{"compound": "B3NV4", "space_group": "Cmcm, no. 63", "method": "DFT (r2SCAN)", "density [g/cm³]": 5.84, "energy above competing phases [meV/atom]": 21, "cohesive energy [eV/atom]": 6.26, "states at Fermi level [per eV per atom]": 0.28}
{"compound": "BiNaS2", "space_group": "C2/m, no. 12", "method": "r2SCAN+rVV10", "density [g/cm³]": 5.30, "energy above competing phases [meV/atom]": 11, "cohesive energy [eV/atom]": 3.34}
{"compound": "Ho3Pd2Ge3", "space_group": "Cmcm", "method": "DFT (r2SCAN)", "density [g/cm³]": 9.60, "energy above competing phases [meV/atom]": 7, "states at Fermi level [per eV per atom]": 0.27}
{"compound": "B6O12U", "space_group": "R-3, no. 148", "method": "r2SCAN+rVV10", "density [g/cm³]": 3.86, "energy above competing phases [meV/atom]": 77, "cohesive energy [eV/atom]": 6.75}
{"compound": "CuO24ScTi11", "space_group": "P-1, no. 2", "method": "r2SCAN+U", "density [g/cm³]": 3.98, "energy above competing phases [meV/atom]": 34}
{"compound": "N3Ta2", "space_group": "Cmcm, no. 63", "method": "DFT (r2SCAN)", "density [g/cm³]": 11.02, "energy above competing phases [meV/atom]": 199, "cohesive energy [eV/atom]": 7.15, "states at Fermi level [per eV per atom]": 0.27}
{"compound": "Sr2BeZn3P4", "space_group": "P-3m1", "method": "DFT (r2SCAN)", "density [g/cm³]": 4.24, "energy above competing phases [meV/atom]": 25, "cohesive energy [eV/atom]": 3.35}
{"compound": "B5CN4", "space_group": "Pmma, no. 51", "method": "DFT (PBEsol)", "density [g/cm³]": 3.37, "states at Fermi level [per eV per atom]": 0.03}
{"compound": "Al2C35OSi34", "space_group": "Pm, no. 6", "method": "DFT (r2SCAN)", "density [g/cm³]": 3.21, "energy above competing phases [meV/atom]": 27, "cohesive energy [eV/atom]": 6.38}
{"compound": "C3Nb2Ta", "space_group": "I4/mmm, no. 139", "method": "DFT (r2SCAN)", "density [g/cm³]": 9.95, "energy above competing phases [meV/atom]": 11, "cohesive energy [eV/atom]": 7.94, "states at Fermi level [per eV per atom]": 0.28}
{"compound": "Ba3HfO6", "space_group": "P2/m, no. 10", "method": "DFT (r2SCAN)", "density [g/cm³]": 6.56, "energy above competing phases [meV/atom]": 64, "cohesive energy [eV/atom]": 5.91}
{"compound": "Hf15Li32N31Sc", "space_group": "Cm, no. 8", "method": "DFT (r2SCAN)", "density [g/cm³]": 7.07, "energy above competing phases [meV/atom]": 18, "cohesive energy [eV/atom]": 5.10}
{"compound": "K4S14Ti3", "space_group": "C2/c, no. 15", "method": "r2SCAN+rVV10", "density [g/cm³]": 2.38, "energy above competing phases [meV/atom]": 97, "cohesive energy [eV/atom]": 4.01}
{"compound": "K2CuVS4", "space_group": "Fddd", "method": "DFT (r2SCAN)", "density [g/cm³]": 2.68, "energy above competing phases [meV/atom]": 17, "cohesive energy [eV/atom]": 3.94}
{"compound": "MgO3Te", "space_group": "R-3, no. 148", "method": "r2SCAN+rVV10", "density [g/cm³]": 4.54, "cohesive energy [eV/atom]": 4.51}
{"compound": "MgTi2N", "space_group": "P-3m1", "method": "DFT (r2SCAN)", "density [g/cm³]": 3.82, "cohesive energy [eV/atom]": 4.99, "states at Fermi level [per eV per atom]": 0.505}
{"compound": "F30GeHfMg4Sn4", "space_group": "P1, no. 1", "method": "DFT (r2SCAN)", "density [g/cm³]": 4.15, "energy above competing phases [meV/atom]": 37, "cohesive energy [eV/atom]": 4.60}
{"compound": "O5SiSr3", "space_group": "P6_3mc, no. 186", "method": "DFT (r2SCAN)", "density [g/cm³]": 4.31, "energy above competing phases [meV/atom]": 44, "cohesive energy [eV/atom]": 5.88}
{"compound": "Ba3SeSi4", "space_group": "I4/mcm, no. 140", "method": "DFT (r2SCAN)", "density [g/cm³]": 4.08, "energy above competing phases [meV/atom]": -13, "cohesive energy [eV/atom]": 4.37}
{"compound": "NdPaO4", "space_group": "R-3m", "method": "DFT (r2SCAN)", "density [g/cm³]": 8.83, "energy above competing phases [meV/atom]": -172}
{"compound": "Be3Pd4Si", "space_group": "Fd-3m, no. 227", "method": "DFT (r2SCAN)", "density [g/cm³]": 8.42, "cohesive energy [eV/atom]": 4.57, "states at Fermi level [per eV per atom]": 0.326}
{"compound": "BiMg8RhSn14O40", "space_group": "Pm", "method": "DFT (r2SCAN)", "density [g/cm³]": 5.59, "energy above competing phases [meV/atom]": 75, "cohesive energy [eV/atom]": 4.82}
{"compound": "In2Li5S6SbTe2", "space_group": "P2, no. 3", "method": "r2SCAN+rVV10", "density [g/cm³]": 3.58, "energy above competing phases [meV/atom]": 85, "cohesive energy [eV/atom]": 3.41}
{"compound": "Ba2NaOs6Si6Th2", "space_group": "I4/mmm, no. 139", "method": "DFT (r2SCAN)", "density [g/cm³]": 9.09, "cohesive energy [eV/atom]": 6.17, "states at Fermi level [per eV per atom]": 0.623}